DFT results

formula & space group & method & IR intensity of the strongest mode [km/mol per formula unit] & volume-normalized sum of all IR mode intensities [km/mol per Å³] & relative contribution of the strongest band to the total infrared intensity [%] & highest Γ-point phonon frequency without LO–TO splitting [1/cm] \\
\hline
rubidium gallium selenide (Rb$_{2}$Ga$_{12}$Se$_{13}$) & No. 174 & r2SCAN+rVV10 & 1479 & 4.56 & 40 & 308 \\
scandium titanium tantalum oxide (ScTiTaO$_{6}$) & No. 102 & r2SCAN & 5730 & 164.74 & 34 & 841 \\